First-principles data

WC predicts that the (110) face of cubic HgSnBi2 (space group Fm-3m, #225) (8.1 Å thick film) (remark: doubtful) has a DOS within ~0.2 eV of EF of 0.586 states/eV per atom.
r²SCAN gives the (100) face of tetragonal Cr8Co (space group I4/mmm, #139) (8.4 Å thick film) (remark: doubtful) a DOS within ~0.2 eV of EF of 0.813 states/eV per atom, a spin polarization near EF of 57.14 % and a largest local spin magnetic moment μ_spin of 3.320 μB.
vdW-DF-cx gives the (100) surface of GaAl2PAs2 (space group Immm) (5.4 Å film) a DOS within ~0.2 eV of EF of 0.484 states/eV per atom.
HSE gives a (10-10) slab of Ca2Cu3 (thickness t ≈ 11 Å) (remark: doubtful) a DOS within ~0.2 eV of EF of 0.476 states/eV per atom.
HSE predicts that the (100) face of tetragonal CaNiSiGe2 (space group I4mm, #107) (8.4 Å thick film) has a DOS within ~0.2 eV of EF of 0.319 states/eV per atom.
GGA-PBEsol predicts that the (0001) face of rhombohedral Fe6Co (space group R-3m, #166) (17.0 Å thick film) has a DOS within ~0.2 eV of EF of 0.931 states/eV per atom, a spin polarization near EF of 19.66 % and a largest local spin magnetic moment μ_spin of 2.834 μB.
HSE predicts that the (100) face of tetragonal ScRhPtIn (space group I-4m2, #119) (10.7 Å thick film) has a DOS within ~0.2 eV of EF of 0.311 states/eV per atom.
WC predicts that the (110) face of tetragonal CoCu3Al4 (space group P4/mmm, #123) (4.1 Å thick film) has a DOS within ~0.2 eV of EF of 0.457 states/eV per atom and a largest local spin magnetic moment μ_spin of 0.734 μB.
HSE gives the (110) face of tetragonal Hf5Ru4Co (space group P4/mmm, #123) (6.8 Å thick film) a DOS within ~0.2 eV of EF of 0.509 states/eV per atom.
MS-B86bl predicts that AlB2-type ZrB2 has a DOS within ~0.2 eV of EF of 0.104 states/eV per atom.
TM gives trigonal InAlNSb (space group P3m1, #156) a DOS within ~0.2 eV of EF of 0.208 states/eV per atom.
r²SCAN gives the (100) face of tetragonal UFe2Si2 (space group I4/mmm, #139) (7.8 Å thick film) (remark: doubtful) a DOS within ~0.2 eV of EF of 0.757 states/eV per atom, a spin polarization near EF of -44.04 % and a largest local spin magnetic moment μ_spin of 2.847 μB.
TASK predicts that the (101) face of tetragonal Ti3FeIr2 (space group P4/mmm, #123) (14.0 Å thick film) has a DOS within ~0.2 eV of EF of 0.547 states/eV per atom.
HISS gives the (001) face of orthorhombic TiTa6W5 (space group Immm, #71) (6.8 Å thick film) a DOS within ~0.2 eV of EF of 0.736 states/eV per atom.
HISS gives Mg3ZrCu4 (space group R-3m) a DOS within ~0.2 eV of EF of 0.331 states/eV per atom.
DFT-LDA predicts that the (110) face of tetragonal Ta5W (space group P4/mmm, #123) (4.6 Å thick film) (remark: doubtful) has a DOS within ~0.2 eV of EF of 1.299 states/eV per atom.
r²SCAN gives the (010) surface of PdAu3In (space group Cmcm) (10.7 Å film) a DOS within ~0.2 eV of EF of 0.383 states/eV per atom.
GGA-PBEsol predicts that the (0001) face of rhombohedral Rh3Ga2Al2 (space group R-3m, #166) (6.7 Å thick film) has a DOS within ~0.2 eV of EF of 0.507 states/eV per atom.
GGA-PBEsol predicts that the (100) face of orthorhombic Ti3Zn2Ga (space group Cmmm, #65) (7.9 Å thick film) has a DOS within ~0.2 eV of EF of 1.140 states/eV per atom.
GGA-PBEsol predicts that the (110) face of monoclinic SrYO (space group C2/m, #12) (7.8 Å thick film) has a DOS within ~0.2 eV of EF of 0.923 states/eV per atom.
r²SCAN gives the (110) face of tetragonal Ti3W2Zn (space group P4/mmm, #123) (9.0 Å thick film) a DOS within ~0.2 eV of EF of 1.235 states/eV per atom.
SCAN+rVV10 predicts that the (11-20) face of trigonal Rh3Zn2Sb (space group P-3m1, #164) (6.5 Å thick film) has a DOS within ~0.2 eV of EF of 0.563 states/eV per atom.
HSE gives the (10-10) face of hexagonal Sc3Pt3CuGe2 (space group P-62m, #189) (17.0 Å thick film) a DOS within ~0.2 eV of EF of 0.385 states/eV per atom.
GGA-PBEsol gives half-Heusler MnRhSb a DOS within ~0.2 eV of EF of 0.614 states/eV per atom, an average electron speed at the Fermi level of 4.252 10⁵ m/s, a spin polarization near EF of 23.12 % and a largest local spin magnetic moment μ_spin of 3.440 μB.
HSE gives the (10-10) face of trigonal CoPdSb2 (space group P-3m1, #164) (6.8 Å thick film) a DOS within ~0.2 eV of EF of 0.575 states/eV per atom.
r²SCAN predicts that the (11-20) face of trigonal Nb3V4Sn2 (space group P-3m1, #164) (9.0 Å thick film) has a DOS within ~0.2 eV of EF of 1.028 states/eV per atom.
r²SCAN+D3(BJ)-ATM gives the (010) surface of Ti2TaNb3 (space group P-1) (10.7 Å film) a DOS within ~0.2 eV of EF of 1.335 states/eV per atom.
r²SCAN predicts that tetragonal Hf2NbC3 (space group I4/mmm, #139) has a DOS within ~0.2 eV of EF of 0.217 states/eV per atom.
r²SCAN predicts that tetragonal BaNiRuGe2 (space group I-4m2, #119) has a DOS within ~0.2 eV of EF of 0.305 states/eV per atom.
DFT-LDA gives the (010) face of monoclinic Ca2N2S (space group C2/c, #15) (5.8 Å thick film) a DOS within ~0.2 eV of EF of 0.559 states/eV per atom.
r²SCAN+rVV10 predicts that the (010) surface of Sc6Zn5Sn (space group Cmmm) (21.3 Å film) has a DOS within ~0.2 eV of EF of 0.892 states/eV per atom.
HSE gives the (100) face of tetragonal CoSn4 (space group P4/nbm, #125) (6.2 Å thick film) a DOS within ~0.2 eV of EF of 0.231 states/eV per atom, a spin polarization near EF of -21.03 % and a largest local spin magnetic moment μ_spin of 1.583 μB.